Computed values

cubic elemental tin (110) surface (Fm3̄m), film 6.8 angstroms in thickness by GGA-PBE -> work function 3.99 eV [measured: Sn (phase not stated): work function = 4.42 eV (polycrystal, less well substantiated, contact potential difference)]
tetragonal CoAl₃ (110) surface (P4/mmm), film 7.8 angstroms in thickness by DFT-LDA -> work function 4.71 eV
orthorhombic PtPdSi₂ (010) surface (Pmc2₁), film 6.0 angstroms in thickness by GGA-PBEsol -> work function 4.93 eV
monoclinic Fe₂GeSi (100) surface (P2₁), film 4.6 angstroms in thickness by GGA-PBE -> work function 4.47 eV
tetragonal Li₂FeNiO₄ (100) surface (I4̄m2), film 3.9 angstroms in thickness by DFT-LDA -> work function 4.77 eV
orthorhombic Pd₂GeSi (100) surface (Pmn2₁), film 6.9 angstroms in thickness by WC -> work function 4.56 eV
tetragonal TiZrC₂ (110) surface (P4/mmm), film 6.8 angstroms in thickness by PW91 -> work function 3.85 eV
cubic Al₂Ru (110) surface (Fm3̄m), film 10.2 angstroms in thickness by DFT-LDA -> work function 4.67 eV
CaSb2, (010) film, about 9 Å thick, with Ba for the outermost Ca by GGA-PBE -> work function 2.82 eV
hexagonal Re₃Ni (0001) surface (P6₃/mmc), film 8.7 angstroms in thickness by optB88-vdW -> work function 5.26 eV
hexagonal ZrTiN₂ (112̄0) surface (P6̄m2), film 6.1 angstroms in thickness by r²SCAN -> work function 3.58 eV
orthorhombic Cu₃Zn (110) surface (Pmmm), film 6.3 angstroms in thickness by GGA-PBE -> work function 4.65 eV
rutile-type tungsten(IV) oxide (001) surface, film 5.3 angstroms in thickness by GGA-PBEsol -> work function 3.77 eV [measured: WO2 (P21/c): work function = 4.95 eV]
rhombohedral iron palladium (101̄0) surface (R3̄m), film 3.9 angstroms in thickness by GGA-PBEsol -> work function 4.68 eV
titanium(III) nitride (110) surface, film 4.5 angstroms in thickness by GGA-PBE -> work function 3.22 eV [measured: TiN (Fm-3m): work function = 4.5 eV]
CrB-type calcium monosilicide (001) surface, film 9.7 angstroms in thickness by r²SCAN -> work function 3.46 eV
eta-AuSn₄ (001) surface (Ccce), film 13.3 angstroms in thickness by GGA-PBE -> work function 4.24 eV
orthorhombic Th₂SiGe (010) surface (Pmc2₁), film 11.7 angstroms in thickness by r²SCAN -> work function 3.31 eV
cubic MgTiAgTl (110) surface (F4̄3m), film 12.0 angstroms in thickness by r²SCAN -> work function 4.20 eV
monoclinic nickel trialuminide (010) surface (C2/m), film 4.2 angstroms in thickness by GGA-PBEsol -> work function 4.50 eV
L11 CuNi (112̄0) surface (R3̄m), film 7.4 angstroms in thickness by GGA-PBE -> work function 4.52 eV
niobium(IV) selenide, neutral vacant Nb site (Va_Nb) in a sheet, 36-site supercell by GGA-PBE -> work function 5.07 eV
hexagonal lutetium monosulfide (101̄0) surface (P6₃/mmc), film 12.5 angstroms in thickness by vdW-DF2 -> work function 3.41 eV
rhombohedral LiMoC₂ (112̄0) surface (R3̄m), film 4.6 angstroms in thickness by DFT-LDA -> work function 5.06 eV